Calculated properties

With HSE06, we obtain for a vacant O site near the interface of SiO$_2$ on both polar faces of Al$_{0.25}$Ga$_{0.75}$N (1.4 Å into the amorphous SiO2 from interface 2, the N face, (000-1), of Al0.25Ga0.75N against SiO2, at a site bonded to 2 Si) (remark: one site in one model; this method missed its lab check) an A$_{iso}$(29Si) of the atom with the highest spin population, q = +1 of -636.3 MHz.